DFT results

With evGW0, we obtain for Ni<sub>2</sub>WC<sub>8</sub>N<sub>8</sub> [I4/mcm, tetragonal] a calculated band gap of 3.2 eV.
With HSE06+D3, we obtain for WBS4 [P1] a formation energy per atom of -0.6 eV per atom.
Calculations on La<sub>2</sub>RbTe<sub>3</sub> [P6<sub>3</sub>/mmc, hexagonal] with r²SCAN+rVV10 yield a volume of 38 Å³/atom.
With r²SCAN+U, we obtain for NiSeO4 [Cmcm] a magnetic moment of 0.0 μB/atom.
With r²SCAN, we obtain for Os3Zn2B2 [P63/mmc] a volume of 12 Å³/atom.
Calculations on Ga<sub>12</sub>RbAs<sub>11</sub> [Pm-3n, cubic] with r²SCAN+rVV10 yield a magnetic moment of 0.0 μB/atom.
Calculations on the (120) face of ordered Ga<sub>0.25</sub>Al<sub>0.75</sub>N [Pmn2<sub>1</sub>, orthorhombic] with r²SCAN+rVV10 yield a γ<sub>surf</sub> of 2.5 J m-2.
With r²SCAN, we obtain for monoclinic SmTa26C27 (samarium tantalum carbide) [#8] a formation energy per atom of -0.6 eV per atom.
With r²SCAN+rVV10, we obtain for Cs4Sc14S21 [C2/m] a ρ of 3.23 g cm⁻³, a decomposition energy ΔE<sub>d</sub> (compound minus competing phases) of 22 meV per atom, an atomization energy per atom of 5.39 eV per atom and a DOS at E<sub>F</sub> of 0.27 per eV per atom.
With r²SCAN, we obtain for Lu2NiSi6 [Cmmm] a volume of 17 Å³/atom.
With r²SCAN+rVV10, we obtain for Pb2CdS3 [Pnma] a magnetic moment of 0.0 μB/atom.
With r²SCAN, we obtain for orthorhombic intermetallic Dy2NiSn6 [#65] a modulus of rigidity (G) of 44 GPa and a modulus of elasticity of 109 GPa.